Calculated properties

Crystal	Case	Method	Remark	Binding energy Eb of the oxygen 1s level with respect to the vacuum level of the surface without adsorbates (calibrated to one measured line) [eV]	O 1s relative binding energy (substrate line set to zero) [eV]
bare, unpassivated amorphous InGaZnO₄	surface O atom (bonded to Ga, Zn and In; 2.6 Å below the adsorbate-free surface's top heavy atom) beside intact adsorbed RuCp2, coverage 0.86 × 10¹⁴ cm⁻²	PBEsol ΔSCF on r2SCAN+rVV10 geometries	its lab check passed, but had no case like this; one small patch, and a learned potential made the glass; a bond of the surface opens	536.05	-0.04